First-principles data

cubic Y2CoZn (space group Fm-3m), (110)-oriented surface, 12.0 Å film by SCAN+rVV10 (remark: doubtful: it includes the strain energy of another functional's geometry) → surface energy per unit area 1.37 J/m^2
rhombohedral Mg2Zn3Se4Te (space group R3m), (11-20)-oriented surface, 4.1 Å film by PBEsol → calculated lowest direct bandgap 2.463 eV
rhombohedral MoNi2Si3 (space group R3m), (11-20)-oriented surface, 7.5 Å film by r2SCAN → average nearest-neighbor distance 2.298 angstrom, distance between the top and bottom atomic planes of the slab 5.779 angstrom, minimum distance between any two atoms 2.240 angstrom
orthorhombic InPbClI2 (space group Cmcm) by rVV10 → mean atomic volume 37.8 Å³ per atom
monoclinic HPbOI (space group C2/m), two-dimensional (2D) nanosheet, 3 layers by HISS → calculated lowest direct bandgap 3.217 eV
rhombohedral Sb2STe2 (space group R-3m), two-dimensional (2D) nanosheet, 2 layers by rVV10 → conduction band minimum below the vacuum level 4.59 eV
orthorhombic InAl2P2As (space group Imm2) by HSE06 → unit-cell parameter a 4.005 angstrom, b-axis length 4.021 angstrom, c lattice constant 17.06 angstrom, ρ 3.694 g/cm3, average nearest-neighbor distance 2.427 angstrom, average distance from Al to its 4 nearest neighbors 2.410 angstrom
orthorhombic Mn2Pt6Ni (space group Fmmm), (001)-oriented surface, 17.4 Å film by HSE06 (remark: not the ground state; doubtful) → vacuum work function 4.96 eV
tetragonal Hf2Zn (space group I4/mmm), (100)-oriented surface, 11.2 Å film by PBEsol → electronic DOS in a window of about ±0.2 eV centered on the Fermi energy 1.062 states/eV per atom
rhombohedral Ga2Al2N3P (space group R3m), (11-20)-oriented surface, 8.2 Å film by HSE06 (remark: doubtful: it includes the strain energy of another functional's geometry) → surface energy per unit area 0.88 J/m^2
orthorhombic NaH3O2 (space group Pbca), two-dimensional (2D) nanosheet, 2 layers by optB88-vdW → conduction band minimum below the vacuum level 1.24 eV
tetragonal Sr2MgAg3Al4 (space group P-4m2), neutral V(Al) defect (site 3 of 3), 30-atom cell, from the pure elements by HSE06 (remark: doubtful: it includes the strain energy of another functional's geometry) → energy of formation 0.11 eV